Computed values

We ran HSE06 on L12 Ni$_3$Fe [Pm$\bar{3}$m] and found that its magnetization M is 1.52 μB per atom. In experiments on it, the saturation moment per atom is 1.2 μB (Cu3Au type, ordered, approximate). When TiMoCo$_6$ [P4/mmm] (same cell size and shape as TiMoRu$_6$) is calculated with LDA, the magnetization M is 0.45 μB per atom. When CaFe$_2$Si$_2$ [I4/mmm] is calculated with HSE06, the magnetization M is 1.11 μB per atom. When Ni$_3$Cu [I4/mmm] is calculated with PBEsol, the magnetization M is 0.38 μB per atom. When nickel stannate (NiSnO$_3$) [R$\bar{3}$] (-0.75% axial strain in the [11$\bar{2}$0] direction) is calculated with r2SCAN, the magnetization M is 0.40 μB per atom. We ran rev-vdW-DF2 on B2 MnPd [Pm-3m] (-1.2% biaxial strain in the (001) plane) (remark: not the ground state) and found that its magnetization M is 2.21 μB per atom. When CaCo$_2$O$_6$ [P$\bar{3}$1m] is calculated with r2SCAN, the magnetization M is 0.44 μB per atom. We ran WC on RbVI$_6$ [C2/m] and found that its magnetization M is 0.11 μB per atom.